* AgMn$_{2}$SbTe$_{4}$ (I$\bar{4}$2m): DFT-PBEsol (remark: not the ground state) mean atomic volume 32 Å3/atom
* K2LaNb5O15 (P4/mbm): DD-PBE0 calculated E$_{g}$^dir 3.871 eV
* Rb$_{3}$NbO$_{8}$ (I$\bar{4}$2m): GW (G₀W₀@HSE06) calculated E$_{g}$ 6.3 eV
* YFe (P6$_{3}$/mmc): PET-OMat-S (machine-learned potential) mean atomic volume 20 Å3/atom